{"formula": "copper gallium oxide (CuGaO2)", "sg": "R3m, rhombohedral", "xc": "PBE", "electronic density of states near the Fermi level (within about 0.2 eV) [states/eV per atom]": 0.384, "⟨v_F⟩ [10⁵ m/s]": 1.687}
{"formula": "strontium lead niobium oxide (SrPbNb2O6)", "sg": "P4/mmm, tetragonal", "case": "+2% biaxial strain in the (001) plane", "xc": "SevenNet-l3i5 (machine-learned potential)", "cell volume per atom [Å^3/atom]": 14.2}